Calculated properties

SnSi3C2Ge2 (P3m1) | DFT (PBE) | lattice parameter a: 3.644 angstrom | unit-cell parameter c: 12.11 angstrom | crystallographic density Dx: 4.439 g/cm3 | mean nearest-neighbour (NN) spacing: 2.080 angstrom | shortest nearest-neighbor distance: 1.889 angstrom
magnesium zinc oxide MgZn2O3 (P3m1) | r2SCAN meta-GGA | lattice parameter a: 3.225 angstrom | unit-cell parameter c: 7.865 angstrom | crystallographic density Dx: 4.761 g/cm3 | mean nearest-neighbour (NN) spacing: 1.968 angstrom | mean Zn–neighbor distance (4 nearest neighbors): 1.976 angstrom
scandium indium aluminum nitride Sc2In2AlN5 (R3m) | DFT (PBEsol) | lattice parameter a: 3.173 angstrom | unit-cell parameter c: 38.40 angstrom | crystallographic density Dx: 6.199 g/cm3 | mean nearest-neighbour (NN) spacing: 2.207 angstrom | mean Al–neighbor distance (6 nearest neighbors): 2.141 angstrom
titanium copper zinc silicide Ti2CuZnSi4 (P-4m2) | DFT (PBEsol) | lattice parameter a: 3.565 angstrom | unit-cell parameter c: 8.544 angstrom